DFT results

## eta-Mo3Fe3N [Fd-3m]
r2SCAN meta-GGA results
unscreened plasma frequency: 2.23 eV
Fermi velocity v_F (rms): 1.72 ×10⁵ m/s
ρ·λ: 19.3 ×10⁻¹⁶ Ω m²
spin polarisation of the current: -33 %